First-principles data

r2SCAN+rVV10 gives a free-standing (100) film of 6 cation layers cut from polar orthorhombic (Pca21) HfO2 (polar axis c, 1×2 cell, bare, doped with 2 Sc for Hf and 1 O vacancy per 51 Å² cell, dopants in the outermost cation layer) (remark: not checked against measurements) an average effective coordination number (ECN) of scandium atoms of 4.0, a ⟨d_bond⟩ of Sc of 1.985 Å, an average Bader charge on the scandium atoms of 2.04 e, a minimum Sc–Sc separation of 3.69 Å, a minimum distance between Sc and the oxygen vacancy of 2.39 Å and an average change in bond vectors far from the dopants of 0.01 Å.

hybrid DFT (HSE06) gives rhenium on the molybdenum site in molybdenite (MoS2) (P6_3/mmc, No. 194) (total magnetic moment 0 μB for q = +1 and 1 μB for q = 0) (remark: such energies were too low in their lab check) a classical (Franck-Condon) emission energy for radiative electron capture at charge +1 of 0.23 eV, a vertical photoionisation energy for electron release from charge state 0 of 0.64 eV, an E_em^vert (h⁺ capture, initial q = 0) of 0.70 eV and an optical ionization energy (vertical) for hole detrapping from charge +1 of 1.11 eV.

hybrid DFT (HSE06) gives a threefold-coordinated C adatom atop a second-layer C, bonded to three Si and carrying a dangling bond, near the SiO2/4H-SiC interface on the polar faces (0.5 Å into the amorphous SiO2 from interface 1, the Si face, (0001), of 4H-SiC against SiO2, total charge 0, reaction: among the atoms of C• + H2O, a step that breaks Si-C and O-H and forms C-H) (remark: one path at one site in one model; a more direct path may be much lower; not checked against measurements) an E_TS relative to neutral DB + H2O(g) of 0.16 eV.

rev-vdW-DF2 on r2SCAN+rVV10 geometries gives the reaction Sn-O + HBr → Sn-Br + H-O of one molecule with one Sn-O bond in amorphous phase of SnO2 (one representative bond, d(Sn–O) = 2.06 Å, forming ∠Sn–O–Sn = 119° and 131°, attacked Sn bound to 5 O, leaving O to 3 Sn) (remark: the same calculation in r2SCAN+rVV10 missed its lab check on reaction energies; a learned potential made the glass; other bonds change too; the search is unsure in glasses with a metal; the molecule falls apart with no barrier) a net reaction energy E_rxn (reference: molecule in vacuum and empty glass matrix, negative values favorable) of 2.90 eV.

r2SCAN+rVV10 gives the band of the bend of OH bonded to Hf (one mode per cell) at the reacting site before the step Hf-O-H* + SiMe3(NMe2) → Hf-O-SiMe3* + HNMe2 (earlier: HfCl4 binds at O-H and loses Cl as HCl, then H2O replaces the grafted group's Cl with OH, releasing HCl (three times)) on α-cristobalite SiO2(101) surface with 4.9 single silanol groups per nm² (in-plane cell area of 1.6 nm²) (remark: not checked against measurements; less sure, as it couples to atoms that were held) an out-of-plane IR intensity per cell of 16 km/mol.

DD-RSH-CAM predicts that palladium on the hafnium site in HfZrO4 (P-1, No. 2) (alloy with an ordered atomic arrangement) has a d_min(Pd–O), q = -3 of 2.09 Å, a distance of the Pd atom from the lattice site, charge -3 of 0.71 Å, a d_min(Pd–O), q = -4 of 1.95 Å and a distance of the Pd atom from the lattice site, charge -4 of 1.27 Å.

DD-r2SCAN + one-dimensional multiphonon theory with HSE06 coupling predicts that vanadium on the yttrium site in cubic Y2O3 (Y site surrounded by 6 O atoms averaging 2.28 Å away, m_tot(q = +1) = 1 μB, m_tot(q = 0) = 2 μB) (remark: a real capture probably passes through an excited state; the carrier changes its orbital on the way; from an extrapolated curve; other routes probably dominate; depends on where the coupling is taken; such values missed their lab check badly, and real capture can be far faster) has an electron capture cross-section σ_n at 300 K via direct multiphonon emission, defect charge q = +1 before capture of 3.7e-22 cm².

rev-vdW-DF2 predicts that the reaction Cu(acac)* → Cu(CH3C(O)CHC(CH2)O)* + H* on Al/Cu-terminated η2-CuAl(001) (axes b < c < a) (acac: acetylacetonate) (remark: this method puts whole depositions too far uphill) has a ΔE of reaction with adsorbates at infinite separation of -0.24 eV.

DFT (r2SCAN) gives an O atom (bonded to 2 Ga and 1 Zn; 3.10 Å from the defect) at an O vacancy (charge +2; the missing O was bonded to 2 Ga and 1 Zn; nearest metals Ga at 2.7 Å, Ga at 3.2 Å, Ga at 3.3 Å, Zn at 3.4 Å and Ga at 3.5 Å) in a-GaZnO (Ga:Zn = 1:1) (remark: not checked against measurements; a learned potential made the glass; includes a lasting rearrangement of the glass; without the cell's charged background, about 0.2 eV higher per unit of positive charge; with the core hole its sign may differ) an O 1s BE shift (initial state only) vs. mean O BE of the defect-free film of 0.65 eV and an initial-state O 1s core-level shift (CLS) from the same atom's binding energy in the pristine structure of 0.11 eV.

r2SCAN + T-matrix and Boltzmann transport predicts that molybdenum on the aluminum site in AlN (orientation-averaged, defect charge -1, spin moment 4 μ_B, concentration 1·10²⁰ cm⁻³, neglecting scattering by free electrons and holes) (remark: this method missed its lab check on dopants that give free carriers; the defect's scattering is probably a little low; leaves out scattering by the defect's spin or reorientation; rough, as an atom is too loosely held to be harmonic) has a κ_L reduction at 300 K of 70 % and an increase in inverse thermal conductivity at 300 K of 6.8 m K/kW.

HSE06 (partly with r2SCAN force constants) + T-matrix and Boltzmann transport predicts that an arsenic interstitial in GaN (charge state +3, free-carrier scattering neglected, defect concentration 1 × 10²⁰ cm⁻³, directionally averaged) (remark: the same calculation in r2SCAN missed its lab check on dopants that give free carriers; the defect's scattering is probably a little low) has a κ_L (300 K, boundary MFP 20 nm) of 12.9 W m-1 K-1, a κ_L (300 K, boundary MFP 100 nm) of 23.3 W m-1 K-1 and a κ_L (300 K, boundary MFP 1000 nm) of 40.7 W m-1 K-1.

DFT (PBEsol) gives the band of the antisymmetric N-H stretch of hydrogen-bonded NH2 bonded to Si (one mode per cell) at the reacting site after the step N-H* + Ru(EtCp)(dmpd) → N-Ru(EtCp)* + Hdmpd (dmpd = 2,4-dimethylpentadienyl) on β-Si3N4(0001) surface terminated with 6.0 NH2 and 6.0 NH per nm² (in-plane cell area of 1.5 nm²) (remark: not checked against measurements; the product may have lower forms; rough, from few k-points) an infrared intensity per cell, sum of the two in-plane polarizations of 610 km/mol.

RPBE on rescaled rev-vdW-DF2 geometries gives a single Nb_Mo defect on a site 0.7 Å under the stepped (321) surface of Mo (remark: the same calculation in rev-vdW-DF2 missed its lab check on pure metals) a Nb-for-Mo substitution energy vs. solid niobium and molybdenum of -0.47 eV and an energy of the impurity at this site relative to the same kind of site 4.0 Å deep (negative means more stable here) of -0.10 eV.

r2SCAN+rVV10 predicts that BCl3 on pristine cubic (zinc-blende) ZnS(110) (adsorbed as the whole molecule, 0.82 per square nanometre) has a closest bonding distance of adsorbate Cl to surface Zn of 2.56 Å, a closest bonding distance of adsorbate B to surface S of 1.99 Å and a largest B-Cl bond length change upon adsorption of 0.138 Å.

DFT (r2SCAN) predicts that oxygen interstitial close to the amorphous SiO2/amorphous InGaZnO4 interface (depth 4.7 Å in a-InGaZnO4 from interface 1, coordination: 1 In + 1 O + 1 Zn (q = +2), 1 Ga + 1 In + 1 Zn (q = -2)) (remark: one site in one model; not converged with the cell's size; its depth differs with its charge; the same calculation in HSE06 missed its lab check) has an effective U for charge state +1 of 0.17 eV and an effective U for charge state 0 of 1.03 eV.

r2SCAN ΔSCF on HSE06 geometries gives a Zn atom (bonded to 3 O at 1.86 to 1.91 Å; 3.0 Å from the defect's centre; 1.6 Å into the amorphous InGaZn4O7 from the interface) at an O vacancy with added S (charge +6; 0.9 Å into the amorphous Al2O3 from the interface) in a stack of Al2O3 on InGaZn4O7 (both amorphous) (remark: atoms' shifts narrowly missed their lab check; one small model of the interface; includes a wider rearrangement of the stack; an unsure alignment; atoms move off their sites; the passivant doesn't stay bonded at the defect) a ΔE_B(Zn 2p) referenced to the average line position inside the a-InGaZn4O7 layer without the defect of 1.65 eV.

rev-vdW-DF2 gives outward transport of fluorine atoms at the Mo3Si (110) facet terminated by silicon (adsorbed fluorine at 10.3 atoms per nm² (7 per cell), only the most loosely bound atom below the surface, moving from its most favorable site between 2.15 and 4.3 Å deep to the most favorable one at most 2.15 Å deep) (remark: not checked against measurements) an overall activation energy (no ZPE) of 0.28 eV, a ΔZPE‡ of -0.01 eV and a preexponential factor A at 300 °C of 6e+12 s⁻¹.

PBEsol ΔSCF on r2SCAN geometries gives a defect pair of chlorine on the oxygen site and yttrium on the zirconium site in monoclinic ZrO2 (P2_1/c, No. 14) (charge 0, on the O site with 3 Zr at 2.05 to 2.16 Å, atom: Y with 6 O at 2.17 to 2.35 Å and 1 Cl at 2.69 Å, part of the defect) (remark: such values missed their lab check, which had only other elements) an Y 3d core-level binding energy shift relative to substitutional Y on the Zr site in charge state -1 of 0.44 eV.

DFT (PBEsol) gives a beryllium interstitial in MgO (in the most stable geometry along its diffusion pathway) (remark: not checked against measurements) a relaxation volume in charge state +2 with the Fermi level at the valence band maximum of 12.0 Å^3 and a V_rel (q = +2, E_F = CBM) of 31.6 Å^3.

PBEsol ΔSCF on HSE06 geometries gives an N atom (bonded to 3 Si at 1.66 to 1.73 Å; 2.3 Å from the defect's centre; 3.9 Å into the amorphous Si3N4 from the interface at the N face (000-1) of Al0.25Ga0.75N) at an N vacancy (charge -1; 4.0 Å into the amorphous Si3N4 from the interface at the N face (000-1) of Al0.25Ga0.75N) in a stack of Si3N4 on the polar faces of Al0.25Ga0.75N (remark: atoms' shifts narrowly missed their lab check; one small model of the interface; a bond of the stack has broken; includes this model's interface dipole) a N 1s core-level shift (CLS) from the mean binding energy inside the Al0.25Ga0.75N in the absence of the defect of -0.69 eV, an initial-state contribution to the N 1s core-level shift relative to the mean line position inside defect-free Al0.25Ga0.75N of -1.39 eV and a ΔE_B(N 1s), final-state component, referred to the average line inside the Al0.25Ga0.75N in the defect-free structure of 0.70 eV.

DFT (r2SCAN) gives an In atom (with a share of the trapped electrons; neighbours O at 2.15, 2.22, 2.25 and 2.49 Å; nearest metal Zn at 2.61 Å; 2.44 Å from the defect) at an O vacancy holding one H (charge -1; as H on metal; the missing O was bonded to 2 In and 2 Zn; nearest metals Zn at 1.8 Å, In at 2.3 Å, In at 2.4 Å, Zn at 2.7 Å and Zn at 3.6 Å) in a-InZnO (In:Zn = 1:5) (remark: such values missed their lab check, which had only other elements; a learned potential made the glass; it may ionize in a larger cell; metals trap two of the electrons, and in HSE06 such forms are almost never as stable as charge +1) a ¹¹⁵In C_Q of -325 MHz and an asymmetry parameter η of the electric field gradient tensor of 0.63.

r2SCAN+rVV10 gives a neutral P atom on C's site in H-terminated 3C-SiC(001)-(2×1) (A = 1.52 nm² per surface cell) (remark: a carrier lies partly on the slab's underside) an average phosphorus–host bond length (phosphorus in the second atomic layer) of 2.21 Å, a mean P–host bond length in the fourth atomic layer (between the dimer rows) of 2.17 Å, a mean phosphorus–host bond length in the fourth atomic layer under a dimer row of 2.15 Å, a mean bond length ⟨d(P–host)⟩ for P at a site in the 6th atomic layer of 2.15 Å and a mean length of the P atom's bonds to the host (in the eighth atomic layer) of 2.16 Å.

r2SCAN+rVV10 predicts that a top Al atom (originally bonded to 3 F and 3 O) carrying 3 acac (the surface has 3 F fewer) on fluorine-passivated α-Al2O3(0001) with 10.2 fluorine atoms per nm² (restructured surface, 1.37 nm² supercell) (remark: a state may be metastable; crowded by its periodic images; the surface has many rebuilt forms, and lower ones may exist) has a Δz of the Al atom (positive outward) of 0.04 Å.

binary-encounter-Bethe (BEB) theory on G0W0 levels//ωB97X-D3(BJ) gives gaseous ZnEt(iBu) (name: ethyl(isobutyl)zinc) (remark: not checked against measurements) a total electron-impact ionization cross section at 10 eV of 0.227 Å², a total electron-impact ionization cross section at 12 eV of 0.800 Å², a total electron-impact ionization cross section at 15 eV of 3.03 Å², a total electron-impact ionization cross section at 20 eV of 7.67 Å², a total electron-impact ionization cross section at 30 eV of 14.4 Å² and a total electron-impact ionization cross section at 50 eV of 19.8 Å².

DFT (PBEsol) gives Mn_3 on F-terminated TiN(111), F filling every site of the next N layer (without surface reaction) (remark: the same calculation in r2SCAN+rVV10 missed its lab check; rests on an intact structure that is metastable against reacting with the surface; its magnetic state differs between methods; an idealized termination) an energy of the non-flat (heaped or upright) geometry referenced to the flat-lying geometry of -0.36 eV.

r2SCAN+rVV10 predicts that the reaction Cl* + AlMe2* → AlMe2Cl (ligand's removal by a reducing agent's fragment; following AlMe2Cl → AlMe2* + Cl*; the grafted Al is bonded to four Ta of the surface) on bare Ta(110) surface (A = 1.23 nm² per surface cell) (remark: not checked against measurements; the starting surface has a lower form) has a reaction energy with products at infinite separation of 3.29 eV.

HSE06 on r2SCAN geometries gives a Zn atom (bonded to 5 O; 3.85 Å from the defect) at an O vacancy with one H 2.6 Å away (charge -1; as H on metal; the missing O was bonded to 1 Ga and 2 Zn; the metals nearest to the vacant site are Zn at 1.4 Å, Zn at 1.5 Å, Zn at 1.8 Å, Ga at 2.5 Å and Zn at 2.9 Å) in a-GaZnO (Ga:Zn = 1:5) (remark: such values missed their lab check; a learned potential made the glass; it may ionize in a larger cell; metals trap two of the electrons, and in HSE06 such forms are almost never as stable as charge +1; the sign means little, as η is near 1) a ⁶⁷Zn quadrupole coupling constant (C_Q) of 12.3 MHz.

G0W0@ωB97X-D3(BJ)//ωB97X-D3(BJ) gives gaseous SiMe2(tBu) (name: (tert-butyl)dimethylsilicon) (remark: not checked against measurements) a binding energy of occupied level 7, counted from the highest, with levels of like energy grouped of 13.6 eV, a binding energy of occupied level 8, counted from the highest, with levels of like energy grouped of 13.9 eV, a binding energy of occupied level 9, counted from the highest, with levels of like energy grouped of 14.4 eV, a binding energy of occupied level 10, counted from the highest, with levels of like energy grouped of 14.7 eV, a binding energy of occupied level 11, counted from the highest, with levels of like energy grouped of 15.1 eV and a binding energy of occupied level 12, counted from the highest, with levels of like energy grouped of 16.1 eV.

DFT (r2SCAN) gives a Zn atom (bonded to 4 O; 2.80 Å from the defect) at an O vacancy (charge 0; the missing O was bonded to 1 In, 2 Ga and 1 Zn; nearest metals In at 1.6 Å, Ga at 1.7 Å, Ga at 2.3 Å, Zn at 2.8 Å and Ga at 3.4 Å) in amorphous indium gallium zinc oxide with an atomic ratio of In:Ga:Zn = 2:3:1 (remark: such values missed their lab check; a learned potential made the glass) a ⁶⁷Zn quadrupole coupling constant (C_Q) of 39.1 MHz and an asymmetry parameter η of the electric field gradient tensor of 0.52.

r2SCAN+rVV10//rev-vdW-DF2 gives the overall reaction TiF4(g) + 8 SiH2I2(g) = TiSi2(s) + 4 SiI4(g) + 2 SiF2(g) + 8 H2(g) (remark: this method missed its lab check, putting depositions too far uphill) an electronic energy of reaction of 2.41 eV, a Gibbs free energy of reaction at 200 °C and 1 bar partial pressure of each gas of 0.01 eV, a Gibbs free energy of reaction at 300 °C and 1 bar partial pressure of each gas of -0.42 eV and a Gibbs free energy of reaction at 400 °C and 1 bar partial pressure of each gas of -0.87 eV.

r2SCAN ΔSCF on r2SCAN+rVV10 geometries gives an N atom (bonded to 2 C and Si, and to Al of the surface) of intact adsorbed SiH3(NMe2) on bare Al(111) surface (coverage = 0.91/nm2) (remark: its lab check passed, but had no case like this) a N 1s core-level binding energy relative to E_F (calibrated against one experimental peak) of 400.24 eV.

PBEsol ΔSCF on HSE06 geometries gives a Si atom (bonded to 3 Si at 2.36 to 2.43 Å; 2.1 Å from the defect's centre; 7.5 Å into the Si from the other interface) at a Si vacancy (charge -2; 7.5 Å into the Si from the interface) in a stack of Si0.75Ge0.25 biaxially strained to match the underlying Si(001) substrate (remark: atoms' shifts narrowly missed their lab check; one small model of the interface; the frozen core made Si's shifts 12% too large in test molecules) a ΔE_B(Si 2p) relative to the same atom in the defect-free system of -0.80 eV, a Si 2p binding-energy shift excluding final-state screening, vs. the same atom with no defect of -0.61 eV and a final-state contribution to the Si 2p core-level shift relative to the same atom without the defect of -0.19 eV.